Simulation summary

r2SCAN+rVV10 gives N replacing O (3-fold site) in alpha-MnSO4 (dopant: N, 12.5%) a net spin moment of the cell of 9 μB and a largest spin moment on one atom of 4.213 μB.
DFT-PBE gives the orthorhombic PtSi (0 1 0) surface (film 5.5 angstroms in thickness) a surface energy of 1.40 J/m².
DFT (LDA) predicts that I replacing Te in rhombohedral Cd1 Pb1 Te2 (R-3m) (on 1 of 14 sublattice sites) (remark: doubtful) has a density of states within about 0.4 eV of the Fermi level of 0.166 states/eV per atom.
DFT (r2SCAN) predicts that the rhombohedral ordered Ga0.2Al0.8P (11-20) surface (R3m) (film 3.9 angstroms in thickness) (remark: doubtful: it includes the strain energy of another functional's geometry) has a surface energy of 0.81 J/m².
revPBE+D3(BJ) gives the cubic Bi3 Sr1 (1 1 1) surface (Pm-3m) (film 5.8 angstroms in thickness) a calculated band gap of 0.00 eV. Measurements on bulk Bi3 Sr1 (L1_2, Pm-3m) find a band gap of 0 eV (a metal, no gap).
DFT-PBEsol gives the half-Heusler NiMnSb (1 1 0) surface (film 8.3 angstroms in thickness) (remark: doubtful: the average over energy may be far from the value at the Fermi level itself, and can even change the other way) a spin polarisation near the Fermi level of 64.81 %.
DFT (r2SCAN) predicts that orthorhombic ordered Zr0.5Ti0.5Si2 (Amm2) has a volume of 15.5 Å³ per atom.
DFT-PBE predicts that the ε-FeSi (0 0 1) surface (P213) (film 6.7 angstroms in thickness) (remark: doubtful) has a surface energy of 2.40 J/m².
EAM (force field) predicts that the (0001) surface of hcp Cu (P63/mmc) (6.3 Å film) has a surface energy of 1.21 J/m². Experimentally, Cu (Fm-3m) has a mean surface energy of 1.65 J/m².
DFT-PBE gives the rutile VO2 (0 0 1) surface (film 5.7 angstroms in thickness) a surface energy of 0.97 J/m².
optB86b-vdW gives neutral antisite Se on the Sn sublattice in rock-salt SnSe (in the selenium-rich limit, using a cell of 32 atoms) (remark: doubtful: it includes the strain energy of another functional's geometry) a defect formation energy of 0.77 eV.
DFT-PBEsol predicts that a neutral vacant Ti site in rhombohedral Ge1 Pt1 Ti1 (R3m) (24-atom supercell at -0.5% equibiaxial strain parallel to (111), pure elements as reservoirs) has a defect formation energy of 4.34 eV.
r2SCAN+D3(BJ) gives orthorhombic Sb2 Se3 (Pnma) (remark: doubtful: the k-points may have missed a band edge, or a crossing of bands) a mean electron mass of 0.55 electron masses. As measured, Sb2 Se3 (Pnma) has an electron mass of 2.2 m_e.
DFT-PBEsol predicts that a neutral O vacancy (site 3 of 3) in Ta2O5 (Pbam) (28-atom cell) has a mean outward shift of the defect site's first shell of neighbours of -0.230 Å and a largest shift of a host atom of 0.475 Å.
DFT-PBEsol gives N replacing C in orthorhombic Co2C (Pnnm) (12.5% N doping, +3.6% biaxial strain in the (001) plane) (remark: doubtful) a density of states within about 0.4 eV of the Fermi level of 1.031 states/eV per atom.
DFT (r2SCAN) gives monoclinic Cd1 Mg1 O4 Zn2 (Pm) a volume of 12.9 Å³ per atom.